Computed values

Within HSE06 ΔSCF, a Si atom (bonded to 2 O at 1.65 to 1.68 Å, 1 C at 1.88 Å and 1 Si at 2.37 Å; 1.5 Å from the defect's centre; 0.7 Å into the amorphous SiO2 from the interface) at an O vacancy (charge -2; 2.0 Å into the amorphous SiO2 from the interface) in a stack of SiO2 on (11-20) 4H-SiC (remark: atoms' shifts narrowly missed their lab check; one small model of the interface; its carriers may lie in a trap of the stack's own; the defect has rebonded away from its first site; the frozen core made Si's shifts 12% too large in test molecules; includes this model's interface dipole) is found to have a Si 2p CLS vs. the mean BE inside defect-free 4H-SiC of -0.13 eV.